We ran r2SCAN+rVV10 on Rb₆Au₃BrCl₂ (C2/m, #12) and found that its quadrupole coupling size (Cl) is 0.351 MHz and its highest NQR line (Cl) is 0.178 MHz.

We ran r²SCAN on Hf₂IrCu (P2₁/m, #11) and found that its nearest neighbours (Hf–Ir) is 2.70 Å and its nearest neighbours (Hf–Cu) is 2.73 Å.